Q: What does r2SCAN+rVV10 give for the reaction 1/2 O2(g) → O(surface) on bare Cu(100) following oxygen adsorption, 1.0 × 10¹⁴ cm⁻² O added (A = 1.01 nm² per surface cell) (remark: this method missed its lab check)?
A: The average ΔE of reaction over the coverage range from zero to the present coverage is -2.31 eV.

Task: estimate the HSE06//r2SCAN+rVV10 result for the reaction HCl(g) → Cl(surface) + 1/2 H2(g) on initially clean β-Si3N4(10-10) with 3.0 Cl/nm² adsorbed (A = 1.32 nm² per surface cell) (remark: not checked against measurements; a rebuilt layer, which a real surface needn't reach).
Answer: average ΔE of reaction over the coverage range from zero to the present coverage -2.09 eV